We ran r2SCAN with spin–orbit coupling on CrSi<sub>2</sub> (chromium silicide) in Fddd and found that its energy separation of the spin-split valence bands is 0.00 meV, its valence-band spin-splitting constant is 0.00 eV Å, its conduction-band spin splitting is 0.00 meV and its conduction-band spin-splitting coefficient α is 0.00 eV Å. When Rb<sub>2</sub>KCaF<sub>5</sub> (rubidium potassium calcium fluoride) in P4/mmm is calculated with r²SCAN, the shortest Ca–F distance is 2.17 Å, the shortest K–F distance is 2.55 Å and the shortest Rb–F distance is 2.71 Å. When Ba<sub>4</sub>Rh<sub>3</sub>C<sub>5</sub> (barium rhodium carbide) in C2/m is calculated with r²SCAN, the mean Ba Bader volume is 27.1 Å3, the mean Rh Bader volume is 24.0 Å3 and the mean C Bader volume is 15.1 Å3. When Mo<sub>2</sub>NCl<sub>8</sub> in P2/c is calculated with r2SCAN+U+rVV10, the E(VB) − E(VB−1) in the spin channel of the valence-band maximum is 0.00 eV. We ran r2SCAN+rVV10 on TiVSe<sub>4</sub> (titanium vanadium selenide) in P2/m and found that its ħω_p is 2.05 eV, its root-mean-square Fermi velocity is 3.49 ×10⁵ m/s, its ρλ is 46.6 ×10⁻¹⁶ Ω m², its minimum unscreened plasma frequency is 0.98 eV, its largest principal value of ω<sub>p</sub> is 2.49 eV and its resistivity × MFP along the best axis is 31.9 ×10⁻¹⁶ Ω m². When RbMnPuCl6 in P-31c is calculated with r2SCAN+U+rVV10, the shortest Mn–Cl distance is 2.55 Å, the shortest Pu–Cl distance is 2.72 Å and the shortest Rb–Cl distance is 3.23 Å. We ran r2SCAN+rVV10 on C<sub>12</sub>H<sub>14</sub>Cl<sub>4</sub>CuF<sub>2</sub>N<sub>2</sub> in P2<sub>1</sub>/c and found that its C44 is 9.4 GPa, its C55 is 7.2 GPa, its C66 is 6.7 GPa, its C15 is 3.7 GPa, its C25 is 1.2 GPa and its C35 is 1.6 GPa. We ran r²SCAN on intermetallic Ba<sub>3</sub>SrCa<sub>5</sub> in P6<sub>3</sub>/mcm and found that its magnetization M is 0.02 μ_B/atom. We ran r²SCAN on Sc<sub>2</sub>Ir<sub>5</sub>ZnSi<sub>2</sub> (scandium iridium zinc silicide) in P4/mbm and found that its electron occupation of the 3p subshell per silicon atom is 2.8 and its centre of gravity of the occupied Si 3p states with respect to the Fermi energy is -5.25 eV. We ran r²SCAN on LaZnAl3 in I4mm and found that its V/N is 20.3 Å³/atom. We ran r²SCAN on HfVInC (hafnium vanadium indium carbide) in P-6m2 and found that its mean Hf Bader volume is 13.8 Å3, its mean V Bader volume is 10.7 Å3, its mean In Bader volume is 24.8 Å3 and its mean C Bader volume is 12.8 Å3. We ran r²SCAN on CuAu4Zn2Sn in R-3m and found that its spectral reflectance R(λ) at 450 nm is 72 %, its spectral reflectance R(λ) at 550 nm is 77 %, its spectral reflectance R(λ) at 633 nm is 83 % and its spectral reflectance R(λ) at 650 nm is 84 %. When intermetallic GdCuSn in P6<sub>3</sub>mc is calculated with r²SCAN, the electric field gradient (EFG) V<sub>zz</sub> at gadolinium nuclei is -3.01 ×10²¹ V/m², the quadrupole asymmetry parameter for gadolinium is 0.00, the unsigned quadrupole coupling constant (QCC) of Gd is 92.6 MHz, the highest nuclear quadrupole resonance frequency of gadolinium is 46.3 MHz, the electric field gradient (EFG) V<sub>zz</sub> at copper nuclei is 0.80 ×10²¹ V/m² and the quadrupole asymmetry parameter for copper is 0.08. When Ca2GaGe in P21/m is calculated with r²SCAN, the σ<sub>abs</sub>/V for a small spherical nanoparticle in water at λ = 400–700 nm is 14 μm²/μm³ and the σ<sub>abs</sub>/V for a small spherical nanoparticle in water at λ = 700–1350 nm is 5.3 μm²/μm³. We ran r²SCAN on intermetallic La<sub>2</sub>Pd<sub>5</sub>Au<sub>12</sub> in R-3m and found that its La-5d N(E<sub>F</sub>) per eV per La atom is 0.46, its La-4f N(E<sub>F</sub>) per eV per La atom is 0.067, its Pd-4d N(E<sub>F</sub>) per eV per Pd atom is 0.26 and its Au-5d N(E<sub>F</sub>) per eV per Au atom is 0.093. When Sr3Mg9Ag2 in Immm is calculated with r²SCAN, the electronic density of states at the Fermi level N(E<sub>F</sub>) is 0.60 per eV per atom.